Simulation summary

crystal  space group  system  method  result  measured
CaAu2Si2  No. 69  -  r²SCAN  unit-cell parameter a 6.113 angstrom; unit-cell edge length b 6.131 angstrom; c-axis lattice parameter 10.06 angstrom; calculated density 8.635 g/cm3; mean nearest-neighbor separation 2.600 angstrom; mean interatomic distance between calcium and its 16 nearest neighbouring atoms 3.295 angstrom  -
HfNiCuIn  No. 216  -  r²SCAN  unit-cell parameter a 6.284 angstrom; calculated density 11.12 g/cm3; mean nearest-neighbor separation 2.721 angstrom  -
Zr3PtSe8  P-3m1  at 6 GPa  r2SCAN+D3(BJ)  unit-cell parameter a 3.676 angstrom; c-axis lattice parameter 22.23 angstrom; calculated density 7.024 g/cm3; mean nearest-neighbor separation 2.608 angstrom; d_min(Pt–first shell) 2.484 angstrom; longest Pt–X distance (X = first-shell neighbor) 2.484 angstrom  -
Cs2SrF4  No. 139  (001) in-plane biaxial strain of +1%  r²SCAN  unit-cell parameter a 4.782 angstrom; c-axis lattice parameter 14.86 angstrom; calculated density 4.199 g/cm3; mean nearest-neighbor separation 2.522 angstrom; d_min(Cs–first shell) 2.849 angstrom; longest Cs–X distance (X = first-shell neighbor) 2.849 angstrom  -
BiSeO  No. 139  at 2 GPa  HSE06  unit-cell parameter a 3.953 angstrom; c-axis lattice parameter 15.35 angstrom; calculated density 8.418 g/cm3; mean nearest-neighbor separation 2.333 angstrom; d_min(Se–first shell) 2.322 angstrom; longest Se–X distance (X = first-shell neighbor) 2.322 angstrom  -
Ca2SnSe2S  No. 44  (001) in-plane biaxial strain of +0.75%  r²SCAN  unit-cell parameter a 4.196 angstrom; unit-cell edge length b 5.956 angstrom; c-axis lattice parameter 12.52 angstrom; calculated density 4.129 g/cm3; mean nearest-neighbor separation 2.922 angstrom; d_min(Sn–first shell) 2.958 angstrom  -
NiAl  P6/mmm  -  r²SCAN  unit-cell parameter a 4.893 angstrom; c-axis lattice parameter 3.978 angstrom; calculated density 5.174 g/cm3; mean nearest-neighbor separation 2.441 angstrom  NiAl (Pm-3m): density 5.86 g/cm³
Ta3W5  No. 65  -  r²SCAN  unit-cell parameter a 6.423 angstrom; unit-cell edge length b 9.067 angstrom; c-axis lattice parameter 4.541 angstrom; calculated density 18.36 g/cm3; mean nearest-neighbor separation 2.772 angstrom  -
Cu2SiS3  No. 36  -  r²SCAN  unit-cell parameter a 10.91 angstrom; unit-cell edge length b 6.352 angstrom; c-axis lattice parameter 6.042 angstrom; calculated density 3.987 g/cm3; mean nearest-neighbor separation 2.172 angstrom; d_min(Cu–first shell) 2.268 angstrom  a = 3.684, c = 6.004 Å (high-temperature form, 298 K, on the paper's own axes), density 3.81 g/cm³ (high-temperature form)
Y4Au3Li  No. 123  (001) in-plane biaxial strain of +2.4%  r²SCAN  unit-cell parameter a 3.716 angstrom; c-axis lattice parameter 14.14 angstrom; calculated density 8.108 g/cm3; mean nearest-neighbor separation 3.103 angstrom; d_min(Li–first shell) 3.273 angstrom; longest Li–X distance (X = first-shell neighbor) 3.716 angstrom  -
titanium(III) nitride  -  (111) in-plane biaxial strain of -1.2%  r²SCAN  unit-cell parameter a 4.210 angstrom; calculated density 5.509 g/cm3; mean nearest-neighbor separation 2.105 angstrom; d_min(Ti–first shell) 2.105 angstrom; longest Ti–X distance (X = first-shell neighbor) 2.105 angstrom; εzz (z normal to the (111) plane) 0.796 %  unstrained TiN (Fm-3m): a = 4.23 Å, density 5.43 g/cm³ (theoretical (fully dense) value)
Sc3CuIn3Si2  No. 189  -  r²SCAN  unit-cell parameter a 7.077 angstrom; c-axis lattice parameter 3.977 angstrom; calculated density 5.765 g/cm3; mean nearest-neighbor separation 2.738 angstrom  -